DFT results

With r2SCAN, we obtain for RhMg2Li in Fm-3m a calculated band gap of 0.0 eV.
With r2SCAN+rVV10, we obtain for ScLiCs2Cl6 in Fm-3m a calculated band gap of 4.2 eV.
Calculations on IrRh4Y2B4 in Fmmm with r2SCAN yield a calculated band gap of 0.0 eV.
Calculations on Ir2Fe in I4_1/amd with HSE06 yield a calculated band gap of 0.0 eV.
Calculations on Ra2LuBiO6 in Fm-3m with HSE06 yield a calculated band gap of 3.1 eV.
Calculations on CON6 in Pnma with HSE06 yield a calculated band gap of 4.9 eV.
Calculations on NiPbNa2Cl6 in R3 with HSE06 yield a calculated band gap of 3.8 eV.
Calculations on Mo3CsBr3Cl4 in P-31c with HSE06 yield a calculated band gap of 3.9 eV.